Computed values

Formula & Symmetry & Case & Functional & Remark & Maximum effective mass of holes over all directions with the HSE06 hybrid functional [m₀] \\
\hline
Sr₄Ti₅Si₄O₂₂ & C2/m, no. 12 & - & HSE & or more & 50 \\
Be₂(NH₃)B₂N₂F₄ & R3, no. 146 & - & HSE & or more & 50 \\
CdZn₅Se₃S₃ & Pmm2, no. 25 & carriers: holes & HSE & or more & 50 \\
Mg₂InSbTe₂ & P3m1, no. 156 & carriers: holes & HSE & or more & 50 \\